Calculated properties

formula; symmetry; method; volume per atom [Å^3/atom]
GaIn₂As₃; I4̄m2, no. 119; DFT-LDA; 25.8